DFT results

gaseous C2HCl3, name: trichloroethylene
functional: B2GP-PLYP-D3(BJ)//ωB97X-D3(BJ)
IP_vert: 9.52 eV
IP_ad: 9.24 eV
adiabatic electron affinity E_ea: 0.45 eV

Mg/W co-substituted wurtzite AlN with cation-site fractions of 12.5% Mg and 4.17% W, fully relaxed, single Al40Mg6W2N48 SQS
functional: r2SCAN+rVV10
volume per cation: 21.55 Å^3
c/a lattice parameter ratio: 1.582
mean internal coordinate u: 0.3851

Ge–O bond cleavage in Ge(OH)3-OGeH3 (a cluster model of GeO2) by HF in aqueous solution, 3 extra explicit H2O, [etchant] = 1 M, associative pathway
functional: B3LYP-D4/C-PCM
remark: this method missed its lab check
ΔG at 25 °C from the lower to the upper of the two points defining the ωB97M-V barrier: 42.8 kJ/mol

reaction MoO2Br2(g) + 3/2 Si2H6(g) → Mo(s) + SiBr2(g) + 2 SiO(g) + 9/2 H2(g)
functional: CCSD(T) with measured sublimation enthalpies
reaction enthalpy ΔH at T = 298 K: 1.76 eV